DFT results

PBE0 predicts that a Li substitutional on Mg neighboring a B substitutional on Mg in MgO (magnesium oxide) has a binding energy (positive if they attract) (B_Mg(+1) + Li_Mg(0) → B_Mg–Li_Mg(+1)) of 0.90 eV, a binding energy (positive if they attract) (B_Mg(+1) + Li_Mg(-1) → B_Mg–Li_Mg(0)) of 1.01 eV and a binding energy (positive if they attract) (B_Mg(0) + Li_Mg(-1) → B_Mg–Li_Mg(-1)) of 0.33 eV.
PBE0 gives a Sc substitutional on Hf neighboring a Mg substitutional on Hf in o-hafnium oxide (Pca2_1) a binding energy (positive if they attract) (Mg_Hf(-2) + Sc_Hf(-1) → Mg_Hf–Sc_Hf(-3)) of -0.28 eV.
r2SCAN gives the (100) surface of NaMg(SO4)F (C2/c) (ending in O over O and NaMgSF) a surface energy of 0.37 J/m2.
HSE06 predicts that interstitial Pt diffusion in InP (indium phosphide) (neutral) has a migration barrier (in all three dimensions) of 0.91 eV.
r2SCAN predicts that a self-localized hole in tetragonal CuZn2AlSe4 (I-42m) (remark: no self-trapped carrier was found) has a trapping energy of 0.00 eV.
r2SCAN with HSE06 band edges gives a La self-interstitial in rhombohedral La6MoO12 (R-3) (growth conditions giving the lowest defect formation energy) (remark: further charges may be stable) a formation energy with Fermi level in mid gap of 0.95 eV.
r2SCAN with HSE06 band edges predicts that a F substitutional on O in hexagonal Ba4Ta2O9 (P6_3/m) (6h position, fractional coordinates 0.47, 0.05, 0.25) has a transition level above valence band (+1/0) of 4.43 eV and a transition level below conduction band (+1/0) of 1.16 eV.
r2SCAN gives a (110)-oriented δ′-LiAl3 surface (Pm-3m) (terminated by a half layer of Al, with LiAl beneath) a work function of 3.96 eV.
r2SCAN predicts that a random mixed crystal of CoxZn1−xPt (x = 0.5) (P4/mmm) has a mean sizes of spin moments in atomic spheres (Co) of 2.20 μB and a mean sizes of spin moments in atomic spheres (Pt) of 0.19 μB.
r2SCAN+rVV10 with HSE06 band edges predicts that a P substitutional on N in monoclinic C6H11N3 (C2/c) (8f site at (0.1, 0.07, 0.09), in equilibrium with the host's decomposition products) (remark: further charges may be stable) has a formation energy with Fermi level in mid gap of 1.24 eV.
r2SCAN predicts that a (110)-oriented tetragonal Zr4Cr4Si7 surface (I4/mmm) (terminated by 0.5 Si (out of 3 Si), with a half layer of Cr, 2.5 Si (out of 3 Si) and 2 Si beneath) has a tensile surface stress averaged over directions of 0.9 N/m.
r2SCAN gives a (001)-oriented monoclinic Cu2PtO5 surface (C2/c) (terminated by a half layer of O, with a half layer of Pt, a half layer of O and O beneath) an outer atoms move out from slab middle (O) of -0.33 Å.
r2SCAN predicts that a (111)-oriented ZnSc2O4 spinel surface (terminated by a half layer of Sc, with Zn beneath) has a surface energy of 1.56 J/m2.
r2SCAN predicts that Cd on Ga's site next to Zn on Ga's site in wurtzite GaN (P63mc) has a lowest energy found relative to the nearest pair (charge -2, 4.5 Å apart) of -0.21 eV.
r2SCAN+rVV10 predicts that a (0001)-oriented trigonal BaSrAg2P2 surface (P-3m1) (terminated by a half layer of Sr, with AgP beneath) (remark: The ionisation energy lies outside the usual range, so it may be wrong) has a surface energy of 1.12 J/m2.
r2SCAN+U predicts that a (010)-oriented triclinic SrCaCo(PO4)2 surface (P-1) (O-terminated, with O (out of PO), a half layer of O, P (out of PO) and Co beneath) has a calculated gap at face of 3.15 eV.
r2SCAN gives the (100) surface of TiMnPd6 (P4/mmm) (ending in TiMnPd2 over 4 Pd and, on the other side, ending in 4 Pd over TiMnPd2) a mean surface energy of 1.83 J/m² and a mean tensile surface stress averaged over directions of 1.7 N/m.
r2SCAN with HSE06 band edges predicts that a Co substitutional on Nd in tetragonal NdBi2O4I (P4/mmm) (remark: further charges may be stable) has an emission width at 300 K (electron capture at charge 0) of 0.51 eV.
r2SCAN+rVV10 with HSE06 band edges predicts that a Li substitutional on Hg in monoclinic HgCd2Se3 (Cc) has a transition level above valence band (0/-1) of 0.04 eV and a transition level below conduction band (0/-1) of 0.90 eV.
r2SCAN with HSE06 band edges gives a Sb substitutional on Te in triclinic Rb2In2(Te4O10)(TeO3)2 (P-1) (Wyckoff 2i, at 0.22 0.51 0.92 in direct coordinates) a unpaired electrons (charge +1) of 0.00, a unpaired electrons (charge 0) of 1 and a unpaired electrons (charge -1) of 0.00.
r2SCAN predicts that a (110)-oriented monoclinic Y2MoO6 surface (terminated by a half layer of O, with O, O, Mo, 2 O, Y, a half layer of O and Y beneath) has a calculated gap at face of 2.39 eV.
r2SCAN gives a random mixed crystal of CuScxGa1−xO2 (x = 0.233) (R-3m) a mixing energy of 20.4 meV/atom, an interaction parameter of 0.455 eV per shared site, a density of 5.86 g/cm³ and a volume above Vegard's law of 0.1 %.
r2SCAN gives monoclinic CaAl2O4 (monocalcium aluminate) (P2_1/m) an energy above hull of 0.0 meV/atom, a cohesive energy of 6.27 eV/atom and a density of 3.63 g/cm³. Experimentally, CaAl2O4 (krotite, P21/c) has a density of 2.94 g/cm³.
HSE06 gives Pd migration by the interstitial mechanism in GaSb (zinc-blende, charge 0) a migration barrier (in all three dimensions) of 0.33 eV.